First-principles data

orthorhombic CaMn₂F₆ (calcium manganese fluoride) (Immm), double counting: following, bands: r2scan, kelvin: 600 by r2SCAN+DMFT at 600 K, paramagnetic → E_g (DMFT, paramagnetic) 7.4 eV, largest PM-state long-lived site magnetic moment along one axis calculated with DMFT 4.94 Bohr magnetons, maximum DMFT instantaneous local moment √⟨m_z²⟩ 4.94 Bohr magnetons
cubic perovskite BaMoO3 (Pm-3m), bands: r2scan, kelvin: 600 by r2SCAN+DMFT on the frontier bands at 600 K, paramagnetic → paramagnetic DMFT energy gap in a low-energy model of the frontier bands 0.0 eV
tetragonal CrNiSi₂ (chromium nickel silicide) (P4/mmm) by r2SCAN meta-GGA (remark: the magnetic order is undecided) → highest magnetic moment on any atom 1.84 Bohr magnetons, magnetisation μ_0M 0.44 T, magnitude of the spin polarisation P at the Fermi energy 6 %, energy advantage of parallel spin alignment over the best alternative arrangement 1 meV per magnetic atom
TiGe3 (P21/m) by r2SCAN meta-GGA → formation energy per atom -0.24 eV atom⁻¹